DFT results

N12 predicts that rock-salt SnTe [Fm-3m] has a calculated E_gap (HOMO-LUMO) of 0.000 eV.
r2SCAN predicts that Ag_Ca^{0} in tetragonal Ag1 Al4 Ca2 Ga3 [No. 115] (30 atoms per supercell) has a DOS within ~0.4 eV of E_F of 0.256 states/eV per atom.
HSE06 gives V_Ru^{0} (next to 4 Al, 2 Nb and 2 Ti) in tetragonal Al3 Nb2 Ru6 Ti1 [No. 139] (pure-element reservoirs, 24-atom supercell) (remark: doubtful: it includes the strain energy of another functional's geometry) a ΔE_f of 2.89 eV.
HSE06 predicts that the (0 0 1) face of tetragonal Ca8 Y1 [No. 139] (film thickness 8.2 Å) (remark: doubtful: it includes the strain energy of another functional's geometry) has a specific surface energy of 0.50 J m⁻².
PBEsol gives H_i^{0} in tetragonal Ca2 Ge4 Nb1 Pt3 [No. 115] (30 atoms per supercell) a DOS within ~0.4 eV of E_F of 0.460 states/eV per atom.
optB86b-vdW gives Ta_Nb in Cr3Si-type Nb3Si (1/24 substitution) (remark: doubtful: it includes the strain energy of another functional's geometry) a substitutional energy of 0.16 eV.
r²SCAN+D3(BJ)+SOC gives tetragonal As1 Ba1 Cu1 [No. 109] a calculated E_g of 0.23 eV.
PBEsol predicts that La2Co5B4 [Fmmm] has a DOS within ~0.4 eV of E_F of 0.475 states/eV per atom.
PBEsol gives the (0 1 0) face of monoclinic F4 Mg1 Mn1 [No. 15] (film thickness 10.8 Å) a magnetic moment per atom of 0.83 μB/atom.
HSE06 gives Rb substituting for K in K2ZnO2 [Ibam] (1 in 12) a calculated width of the largest electronic gap close to E_F of 3.603 eV and a calculated E_gap (HOMO-LUMO) of 3.603 eV.
r2SCAN predicts that the (1 0 0) face of orthorhombic titanium monoboride [No. 63] (film thickness 8.1 Å) has an average nearest-neighbor distance of 2.028 Å, a film thickness measured between the outermost atomic centers of 6.470 Å and a shortest interatomic distance of 1.730 Å.
r2SCAN predicts that the (0 0 1) face of triclinic Ag7 Al3 [No. 2] (film thickness 14.0 Å) (remark: doubtful: it includes the strain energy of another functional's geometry) has a specific surface energy of 1.20 J m⁻².
HISS gives tetragonal Rh5 Sn7 [No. 107] a DOS within ~0.4 eV of E_F of 0.289 states/eV per atom.
PET-OMAD-S (machine-learned potential) gives Hg substituting for Cu in CuH [P63mc] (1 in 18) a substitutional energy of 0.97 eV.
TM predicts that monoclinic Ga2 In6 Se7 Te1 [No. 8] (remark: doubtful: it includes the strain energy of another functional's geometry) has a ΔH_f of -0.46 eV atom⁻¹.
PBEsol predicts that the (10-10) surface of Sc4RhPd2Au [R-3m] (4.0 Å film) has a specific surface energy of 1.55 J m⁻².
LDA predicts that V_F^{0} (5-fold site) in tetragonal F5 Fr4 Tl1 [No. 79] (pure-element reservoirs, 40-atom supercell) (remark: doubtful: it includes the strain energy of another functional's geometry) has a ΔE_f of 5.27 eV.
MACE-MPA-0 (machine-learned potential) gives the (10-10) face of hexagonal Bi2 Pd1 Sn3 Sr3 [No. 189] (film thickness 14.1 Å) a specific surface energy of 0.36 J m⁻².
PBEsol+DMFT predicts that cubic Au1 C1 Ti3 [No. 221] has a highest long-lived on-site d-electron moment in the paramagnetic (PM) phase of 0.127 μB and a maximum equal-time d-shell moment of 1.583 μB.
LDA predicts that tetragonal Al1 Ca1 Ge1 Pt2 [No. 129] (remark: doubtful: it includes the strain energy of another functional's geometry) has a ΔH_f of -0.93 eV atom⁻¹.
r2SCAN gives the (1 0 0) face of monoclinic Fe5 Ni7 [No. 12] (film thickness 5.3 Å) a DOS within ~0.2 eV of E_F of 0.933 states/eV per atom, an electron spin polarization in an energy window around E_F of -64.01 % and a maximum atom-resolved spin moment of 3.252 μB.
LDA gives tetragonal Mg3 Si2 [No. 96] (remark: doubtful: it includes the strain energy of another functional's geometry) a ΔH_f of -0.05 eV atom⁻¹.
HSE12s gives monoclinic Ag3 Au1 Zn1 [No. 8] (remark: doubtful: it includes the strain energy of another functional's geometry) an alloy formation enthalpy from the C2/m parent compounds Au2Ag3 and Zn2Ag3 of -26.78 meV per atom.
PET-OMat-S (machine-learned potential) gives tetragonal Ga1 Rh1 V2 [No. 139] a ΔH_f of -0.39 eV atom⁻¹.
MS1 predicts that hexagonal Cd3 S2 Te1 [No. 186] has a calculated width of the largest electronic gap close to E_F of 0.318 eV and a calculated E_gap (HOMO-LUMO) of 0.318 eV.
OFR2 gives cubic Pb6 Sr1 Y1 [No. 225] a ΔH_f of -0.38 eV atom⁻¹.
BEEF-vdW predicts that Cu_Pt in cubic Ge1 Ir1 Pt1 [No. 216] (1/8 substitution) has a DOS within ~0.4 eV of E_F of 0.354 states/eV per atom.
HSE06 predicts that V_Se^{0} (site 3 of 3) in rhombohedral ordered PbSe0.625Te0.375 [No. 166] (48 atoms per supercell) has an average outward displacement of the defect's nearest neighbors of -0.091 Å and a maximum atomic displacement in the host lattice of 0.121 Å.
PET-OMat-S (machine-learned potential) predicts that Te_Sb in orthorhombic Cs2 Sb1 Tl1 [No. 44] (1/9 substitution) has a substitutional energy of -1.14 eV.
PBEsol gives the (010) surface of Hg3STe2 [Imm2] (20.1 Å film) a specific surface energy of 0.17 J m⁻².
PET-OMat-S (machine-learned potential) predicts that Hf substituting for Sc in ScCu3Ga2 [P63/mmc] (1 in 6) has a substitutional energy of 0.39 eV.
r²SCAN+D3(BJ)-ATM+SOC predicts that V_Si^{0} in hexagonal Au1 Si1 Y1 [No. 194] (24 atoms per supercell) has a DOS within ~0.4 eV of E_F of 0.438 states/eV per atom.